## AlInSc2N4 (space group Pmmm, #47)
DFT-LDA results
effective mass of electrons: 0.26 mₑ